trigonal IrZnF$_6$ (P$\bar{3}$1c) by HSE06 => largest on-site spin moment 0.630 Bohr magnetons
orthorhombic CrSbO$_4$ (chromium antimonate) (Cmmm) by r²SCAN+SOC => largest on-site spin moment 2.844 Bohr magnetons, largest absolute orbital contribution to an atom's magnetic moment 0.027 Bohr magnetons
monoclinic RuSr$_3$O$_6$ (C2/m), -1% uniaxial strain parallel to [100] by HSE06 => largest on-site spin moment 1.448 Bohr magnetons
tetragonal VMgF$_6$ (P4/mmm), P4/mmm atomic arrangement with 33% mixed pairs by HSE06 => largest on-site spin moment 1.003 Bohr magnetons